Computed values

We ran MACE-MPA-0 (machine-learned potential) on V$_2$CaB$_6$ (space group Immm) and found that its volume is 9.7 Å³/atom.